DFT results

We ran DFT-r2SCAN on Zr2TiAl3 (P63/mmc) and found that its net magnetization is 0.088 T and its Fermi-level spin polarization is 31 %.

We ran r2SCAN+rVV10 on MnCrTe3 (R-3) and found that its net magnetization is 0.64 T and its Fermi-level spin polarization is 90 %.

When Fe₅SnP₆O₂₄ (#146) is calculated with r2SCAN+U, the net magnetization is 0.11 T.

We ran DFT-r2SCAN on ordered Ta₀.₅Nb₀.₅Fe (#225) and found that its net magnetization is 0.41 T and its Fermi-level spin polarization is 62 %.

When RaAmP₂O₈ (#15) is calculated with DFT-r2SCAN, the net magnetization is 0.36 T.

When Y3FeO6 (Cmc21) is calculated with r2SCAN+U, the net magnetization is 0.44 T.

When NpMgCl₆ (#148) is calculated with r2SCAN+rVV10, the net magnetization is 0.17 T.

We ran DFT-r2SCAN on ZnCo₂Y₂ (#71) and found that its net magnetization is 0.26 T and its Fermi-level spin polarization is 16 %.

When NpPbNa₂Cl₈ (#10) is calculated with r2SCAN+rVV10, the net magnetization is 0.10 T.

When TiNiAgS₃ (#11) is calculated with DFT-r2SCAN, the net magnetization is 0.084 T and the Fermi-level spin polarization is -70 %.

We ran DFT-r2SCAN on AlZn₂Ca₆ (#71) and found that its net magnetization is 0.004 T and its Fermi-level spin polarization is -4 %.

When K₂FeMo₂O₈·2H₂O (#2) is calculated with r2SCAN+U, the net magnetization is 0.18 T.

We ran r2SCAN+U on WNa₃F₈ (#15) and found that its net magnetization is 0.080 T.

We ran DFT-r2SCAN on AgYLa₄ (#123) and found that its net magnetization is 0.024 T and its Fermi-level spin polarization is -19 %.

We ran DFT-r2SCAN on SrCeNi2P2 (P-3m1) and found that its net magnetization is 0.054 T and its Fermi-level spin polarization is 65 %.

When IrSnBiO₆ (#163) is calculated with DFT-r2SCAN, the net magnetization is 0.19 T and the Fermi-level spin polarization is -91 %.